Simulation summary

PtSnS$_{4}$ (C2/m), +3% uniaxial strain parallel to [001] by PBE+D3(BJ) → hole mass (harmonic mean over directions) 0.714 m_e, energy relative to the unstrained cell 7.549 meV/atom, uniaxial stress, positive in tension 3.921 GPa